DFT results

r²SCAN run on GaIn2N5Y2 (R-3m) finished: mean electron effective mass = 0.17 m_e
HLE17 run on PbSTe3Zn3 (R3m) finished: mean electron effective mass = 0.74 m_e
GGA-PBEsol run on InLaSe3 (Pnma) finished: mean electron effective mass = 0.34 m_e
r²SCAN run on AsRh2SbTi2 (P-4m2) (remark: doubtful) finished: mean electron effective mass = 0.65 m_e
r2SCAN+rVV10 run on F6LiNaZr (P312) (remark: doubtful) finished: mean electron effective mass = 5.67 m_e
r2SCAN-L run on BiS3Sc (P21/m) finished: mean electron effective mass = 1.12 m_e
GGA-PBEsol run on AgAlSe2SiTe2 (C2) finished: mean electron effective mass = 0.53 m_e
LDA (VWN) run on BeCdTe4Zn2 (P-42m) finished: mean electron effective mass = 0.10 m_e
optPBE-vdW run on CaNbO6Sb (Cm) finished: mean electron effective mass = 0.73 m_e
TASK run on Au3Se4Ta (P-43m) finished: mean electron effective mass = 0.21 m_e
r²SCAN run on K3RbS2 (P-4m2) finished: mean electron effective mass = 0.37 m_e
MS1 run on BaF4Sr (P4/mmm) finished: mean electron effective mass = 0.57 m_e
r2SCAN+rVV10 run on GeInSbSe4 (R3m) (remark: doubtful) finished: mean electron effective mass = 0.25 m_e
GGA-PBEsol run on KNaScSe4Y (P2/m) (remark: doubtful) finished: mean electron effective mass = 0.61 m_e
GGA-PBEsol run on Ga2S8Zn5 (I-4m2) finished: mean electron effective mass = 0.19 m_e
r²SCAN run on Cd6Se7Zn (R3m) finished: mean electron effective mass = 0.10 m_e
optPBE-vdW run on AuO6Sr2Y (Fm-3m) (remark: doubtful) finished: mean electron effective mass = 0.48 m_e
PBEsol+D3(BJ) run on AlGaIn2O6 (P-6m2) finished: mean electron effective mass = 0.23 m_e
r²SCAN run on F2GaO6ScSe2 (Pm) finished: mean electron effective mass = 0.75 m_e
GGA-PBEsol run on AgCFO3Sr (P-6m2) finished: mean electron effective mass = 0.76 m_e
GGA-PBEsol run on SSe2Sr3 (P-3m1) finished: mean electron effective mass = 0.38 m_e
rMS-RPBEl run on Cu2ZnI4 (I-42m) finished: mean electron effective mass = 0.26 m_e
TASK run on CdHgTe4Zn2 (I-4) finished: mean electron effective mass = 0.11 m_e
rVV10 run on Sr2Hf2ZrO8 (C2/m) finished: mean electron effective mass = 1.29 m_e
r²SCAN run on LaBiO4 (C2/c) finished: mean electron effective mass = 0.42 m_e
r2SCAN+D3(BJ)-ATM run on Be2CdSe4Zn (Pm) finished: mean electron effective mass = 0.20 m_e
TASK run on BaMg3O4 (Pm-3m) finished: mean electron effective mass = 0.35 m_e
HSEsol+SOC run on Ba4CaO5 (I4/m) (remark: doubtful) finished: mean electron effective mass = 0.53 m_e
BEEF-vdW run on BrGaS (Pmn21) finished: mean electron effective mass = 0.40 m_e
r2SCAN+D3(BJ)+SOC run on Al2GaInP2Sb2 (Pm) finished: mean electron effective mass = 0.18 m_e
r2SCAN+SOC run on AgCuMgSe4Si (I-4) finished: mean electron effective mass = 0.16 m_e
TASK run on AsK2PSr2 (P-4m2) (remark: doubtful) finished: mean electron effective mass = 0.89 m_e